1. CaCu2O3 (space group Cmmm): PBEsol electronic density of states near the Fermi level (within about 0.2 eV) 0.330 states/eV per atom, Hill-averaged shear modulus GH 48.80 GPa, Young's modulus (Voigt–Reuss–Hill average) 128.7 GPa, ν_VRH 0.318, aggregate compressional wave velocity VP 5.998 km s⁻¹, polycrystalline shear wave velocity 3.097 km s⁻¹
2. orthorhombic AlGaSb2 (space group Pmm2): r2SCAN+D4 directionally averaged hole effective mass (harmonic mean) 0.139 m0
3. orthorhombic CdHgBeSe3 (space group Imm2): PBEsol calculated band gap Eg 0.41 eV
4. orthorhombic GeSi5C2 (space group Pmm2), uniaxial ε_[100] = +3.6%, ε⊥ = 0: mBEEF energy difference ΔE with respect to the unstrained lattice 15.94 meV/atom, applied uniaxial stress (σ > 0 for tension) 9.243 GPa
5. rhombohedral AgLuSSe (space group R-3m), (11-20) plane strained biaxially by +3%: PBEsol (remark: without LO-TO splitting) highest Γ-point phonon frequency 306 cm^-1
6. tetragonal Ca3BeO4 (space group I-42m): r2SCAN density ρ 3.094 g/cm³, average nearest-neighbor distance ⟨dNN⟩ 1.930 angstrom, a-axis lattice constant 5.400 angstrom, c lattice constant 7.112 angstrom, Ca-site bond length averaged over the 4 nearest neighbours 2.258 angstrom
7. hcp Ir (space group P63/mmc), +3.6% biaxial strain in the (11-20) plane, other dimensions held: PBEsol electronic density of states near the Fermi level (within about 0.2 eV) 1.318 states/eV per atom, mean Fermi velocity ⟨vF⟩ 4.915 10⁵ m/s, energy difference ΔE with respect to the unstrained lattice 92.94 meV/atom, average in-plane normal stress (+ tensile, − compressive) 26.53 GPa
8. cubic NiTa3 (space group Pm-3n): r2SCAN lowest zone-center optical phonon frequency (negative if imaginary) 91.35 cm^-1
9. wurtzite GeC (space group P63mc): PBE0 calculated band gap Eg 3.98 eV
10. tetragonal MoNbTi3Si3 (space group P4mm), keeping the Ti3NbMoAl3 lattice: HSE12s magnetic moment per atom 0.23 μB/atom
11. Cu5Ga (space group Cmmm), +2% biaxial strain in the (001) plane: r2SCAN electronic density of states near the Fermi level (within about 0.2 eV) 0.317 states/eV per atom, average in-plane normal stress (+ tensile, − compressive) 2.328 GPa
12. cubic GaIrHf (space group F-43m), keeping the HfIrSn lattice: PBEsol electronic density of states near the Fermi level (within about 0.2 eV) 1.677 states/eV per atom, mean Fermi velocity ⟨vF⟩ 2.113 10⁵ m/s
13. Heusler GaRu2Nb (space group Fm-3m): HSE06 enthalpy of formation -0.78 eV atom⁻¹
14. CaF2-type CoSi2, (110) plane strained biaxially by +1%: r2SCAN density ρ 5.035 g/cm³, average nearest-neighbor distance ⟨dNN⟩ 2.305 angstrom, distance from silicon to the closest atom in its first coordination shell 2.305 angstrom, first-shell Si bond distance (max.) 2.316 angstrom, out-of-plane strain ε⊥ for the (110) orientation -0.858 %; vs measured: unstrained CoSi2 (cubic, Fm-3m): density 4.95 g/cm³
15. trigonal ZnHgSSe (space group P3m1), +3% biaxial strain parallel to (0001), zero out-of-plane strain: ωB97X calculated minimum direct band gap 4.864 eV
16. rhombohedral NbLaSr2O6 (space group R-3), keeping the Ba2LaNbO6 lattice: PBEsol (remark: without LO-TO splitting) highest Γ-point phonon frequency 702 cm^-1